DFT results

Mo2C (dimolybdenum carbide) in Pbcn, Hf diffusion by exchange with a vacancy, on the Mo site, paired with a V_Mo, axes a < c < b
functional: RPBE on r²SCAN geometries
remark: not checked against measurements; activation energies built on it missed their lab check
migration barrier (within the (010) plane): 2.61 eV
upper bound on the migration barrier (in all three dimensions): 2.79 eV
top of the highest hop in which the guest moves (above the lowest guest-vacancy pair): 1.80 eV

CF3CHO adsorbed on Rh(100)
functional: optB88-vdW//rev-vdW-DF2
remark: the same calculation in rev-vdW-DF2 missed its lab check on binding energies
harmonic free energy of adsorption at 10 Pa (200 °C): -0.15 eV
harmonic free energy of adsorption at 10 Pa (300 °C): 0.14 eV
harmonic free energy of adsorption at 10 Pa (400 °C): 0.42 eV

monoclinic zirconia, complex formed by a N atom occupying an O lattice site and a N atom occupying an O lattice site, charge +2, spin 1, on the O site with 3 Zr at a mean 2.09 Å and the O site with 3 Zr at a mean 2.09 Å, about C1 symmetry
functional: HSE06 hybrid DFT
remark: the ground state is unsure
net spin on all the N atoms: 1.58 electrons
net spin on all the O atoms: 0.19 electrons
net spin on all the Zr atoms: 0.23 electrons

solid Zr(C9H15N2Si)4 (C9H15N2Si has SMILES Cc1cc[n-]c(=N[Si](C)(C)C)c1), molecular crystal, space group P-1, Z = 4 in the primitive cell
functional: r²SCAN-D4//rev-vdW-DF2
remark: the same calculation in rev-vdW-DF2 missed its lab check on differences between like compounds
static sublimation energy (no vibrations): 161.8 kJ/mol
sublimation enthalpy at 298 K (estimated as the static energy minus 2RT): 156.9 kJ/mol
D4 dispersion part of the static sublimation energy: 128.8 kJ/mol

W in Im-3m, Al-O pair (Al on W's site and interstitial O), 108-site supercell, 3.64 Å apart, sharing 1 host neighbour, O beside 4 W
functional: r2SCAN meta-GGA
remark: not checked against measurements; the interaction reaches far, so further shells and periodic images may matter
binding energy (positive if they attract): 0.044 eV

AlN (aluminum nitride), complex formed by an Y atom occupying an Al lattice site and an Y atom occupying an Al lattice site, charge -1, spin 1/2, about Cs symmetry, nucleus: Al with 4 N at 1.82 to 1.91 Å, 3.13 Å from the atom with the most spin, mean of 2 alike
functional: HSE06 hybrid DFT
quadrupole coupling eQVzz/h of ²⁷Al: 4.74 MHz
field-gradient asymmetry η: 0.41
net spin on the atom (in its Voronoi cell): 0.007 electrons
net s spin on the atom (in its PAW sphere): 0.002 electrons
net p spin on the atom (in its PAW sphere): 0.002 electrons
net d spin on the atom (in its PAW sphere): 0.001 electrons

4H-silicon carbide, complex formed by a P atom occupying a Si lattice site and a C monovacancy, hexagonal Si site plus cubic (k) C site, M(q = 0) = 1 μ_B, M(q = -1) = 0 μ_B
functional: HSE06 + one-dimensional multiphonon theory
remark: such values missed their lab check badly, and real capture can be far faster
direct multiphonon capture cross-section at 300 K (electron capture at charge 0): 3.8e-15 cm²
direct multiphonon capture cross-section at 150 K (electron capture at charge 0): 4.6e-15 cm²
direct multiphonon capture cross-section at 450 K (electron capture at charge 0): 3.5e-15 cm²
direct multiphonon capture coefficient at 300 K (electron capture at charge 0): 7.5e-08 cm³/s
activation energy of the capture cross-section near 300 K (electron capture at charge 0): -0.01 eV

ZnO (zinc oxide), Rh atom occupying a Zn lattice site, charge 0, spin 3/2, about C3v symmetry, nucleus: O with 4 Zn at 1.96 to 1.98 Å, 5.01 Å from the atom with the most spin, mean of 6 alike
functional: HSE06 hybrid DFT
remark: the sign means little, as η is near 1
quadrupole coupling eQVzz/h of ¹⁷O: 0.19 MHz
field-gradient asymmetry η: 0.93